Crystal & Space group & Functional & Result \\
\hline
SnHfO$_4$ & P$\bar{4}$2$_1$m & r2SCAN meta-GGA & theoretical density 8.09 g/cm3; atomization energy per atom 6.28 eV/atom \\
Al$_2$CaC$_2$ & P6$_3$/mmc & r2SCAN meta-GGA & mean atomic volume 13.0 Å³/atom \\